* Bi hopping along the Rh/TiN coincidence interface (Rh(111) ∥ TiN(111), Ti-terminated), 16:13 supercell match, relative rotation 13.9°, with the strain (-0.4% and -0.4%) applied to TiN: r²SCAN (remark: this method missed its lab check; an idealized interface) segregation energy from its most stable site in bulk Rh (negative if bound) -0.44 eV
* Mo diffusion along the Σ5 (310)[001] symmetric tilt grain boundary in fcc Rh: r²SCAN (remark: this method missed its lab check) segregation energy from its most stable site in bulk Rh (negative if bound) -0.20 eV